Q: What does r2SCAN+rVV10 give for AgTe3I [#53]?
A: The ΔEf is -0.12 eV/atom.

Task: estimate the r2SCAN+rVV10 result for KF3 [#140].
Answer: density 2.63 g cm⁻³, E_hull (compound itself excluded from the hull) 24 meV atom⁻¹ and atomisation energy per atom 2.49 eV/atom

Task: estimate the rev-vdW-DF2 result for ScAlSe3 [#12].
Answer: magnetic moment per atom 0.00 μB per atom

Task: estimate the PBEsol result for LiCaCd2 [#225] (wavelength: 350, thickness: 10).
Answer: minimum ħω_p over polarizations 6.09 eV, middle principal plasma frequency normalised by the highest 1, R(350 nm) 46 %, −ε′/ε″ (350 nm) 0.42, L* 89 and redness (a*) -2

Task: estimate the r2SCAN+rVV10 result for NaCaTa2O6 [#38].
Answer: minimum ħω_p over polarizations 0.71 eV, solar-weighted absorptance of a planar surface 73 %, −ε′/ε″ (633 nm) 0.00 and R(633 nm) 26 %

Task: estimate the r2SCAN result for Mo3Si4 [#139].
Answer: density 6.94 g cm⁻³, E_hull (compound itself excluded from the hull) 34 meV atom⁻¹, atomisation energy per atom 5.49 eV/atom and Fermi-level density of states 0.24 per eV per atom

Task: estimate the optB86b-vdW result for NaMgN [#129].
Answer: ΔEf -0.44 eV/atom

Task: estimate the r2SCAN+rVV10 result for Li2PtGa2 [#166].
Answer: solar-weighted absorptance of a planar surface 33 %